Task: estimate the SevenNet-0 (machine-learned potential) result for V1 Zr3 (No. 225) (remark: doubtful: the cell and its end members may not have kept one structure).
Answer: alloy formation energy referenced to the Im-3m phases of vanadium and zirconium 189.5 meV/atom

Task: estimate the WC result for V3 Zr1 (No. 225) (remark: doubtful: it includes the strain energy of another functional's geometry).
Answer: alloy formation energy referenced to the Im-3m phases of vanadium and zirconium 168.7 meV/atom